BiRuO4 (C2/c) by DFT-r2SCAN → density 8.35 g/cm³, ΔE vs. competing phases -25 meV/atom, E_coh 4.52 eV per atom
Ni3Pd5 (Im-3m) by DFT-r2SCAN → density 10.89 g/cm³, ΔE vs. competing phases 64 meV/atom, E_coh 4.26 eV per atom, density of states at the Fermi energy 1.18 per eV per atom
SrMnWO6 (Pmmm) by r2SCAN+U → density 6.11 g/cm³, ΔE vs. competing phases 169 meV/atom
Hf8Ta4C7N4 (P3m1) by DFT-r2SCAN → density 13.62 g/cm³, ΔE vs. competing phases 38 meV/atom, E_coh 8.02 eV per atom, density of states at the Fermi energy 0.24 per eV per atom